Crystal  Symmetry  Theory  Electron effective mass [electron masses]
Rb3Dy2TmO6  C2/m  r²SCAN  0.58
La₂OsO₅  I4/m, #87  r²SCAN  1.00
C₁₁H₁₂N₆O₃  Cc, #9  r²SCAN+rVV10  7.10
Ba₂CaGa₂O₆  I4/mmm, #139  r²SCAN  0.39
KLaTi₂O₆  C2/c, #15  r²SCAN  5.80
MnGeOSe  P2₁/c, #14  r²SCAN  1.40
NaSi₂BO₆  C2/c, #15  r²SCAN  0.54
Tl2AgVCl6  C2/m  r²SCAN+U+rVV10  9.80
NpSbBr₆  C2, #5  r²SCAN+rVV10  48.00
Ba₅Sc₆O₁₄  Cmc2₁, #36  r²SCAN  0.54
RbBa2USe5  Immm  r²SCAN+rVV10  5.80
RbCuVTe₃  P2₁/m, #11  r²SCAN+rVV10  2.00
MgHgS2  P-4m2  r²SCAN  0.20
K₂MgPu₂Se₆  C2/m, #12  r²SCAN+rVV10  15.00
Tl₂CdGeS₄  I4̄2m, #121  r²SCAN+rVV10  0.48
KMnPO4  P-1  r²SCAN+U  0.54